Calculated properties

* cobalt aluminum oxide CoAl2O4 [Fd-3m, cubic], (110) surface plane: r²SCAN+rVV10 semilocal ionisation energy 5.12 eV, semilocal electron affinity 2.86 eV
* Cu2CdGeSe3S [Cm, monoclinic], (221) surface plane: r2SCAN semilocal ionisation energy 5.20 eV, semilocal electron affinity 4.87 eV
* MgZn2As2 [P-3m1], (11-20) surface: r²SCAN+rVV10 semilocal ionisation energy 4.46 eV, semilocal electron affinity 3.90 eV
* CdAl4As4Se [I-4, tetragonal], (312) surface plane: r²SCAN+rVV10 semilocal ionisation energy 5.65 eV, semilocal electron affinity 3.66 eV
* ZnGaAsS [R3m, rhombohedral], (11-20) surface plane, against: water: r²SCAN+rVV10 semilocal ionisation energy 5.16 eV, semilocal electron affinity 4.05 eV
* calcium zinc nitride CaZn2N2 [P-3m1, trigonal], (0001) surface plane: r²SCAN+D3 semilocal ionisation energy 3.93 eV, semilocal electron affinity 2.73 eV
* gallium aluminum nitride Ga2AlN3 [Cmc21, orthorhombic], (100) surface plane: r2SCAN semilocal ionisation energy 6.23 eV, semilocal electron affinity 3.04 eV
* trirutile ZnTa2O6, (110) surface plane, atoms: as cut, against: SiC: r2SCAN semilocal ionisation energy 8.36 eV, semilocal electron affinity 4.91 eV, barrier for electrons from cubic SiC without a hybrid -0.43 eV, barrier for holes from cubic SiC without a hybrid 2.16 eV, limiting barrier from cubic SiC without a hybrid -0.43 eV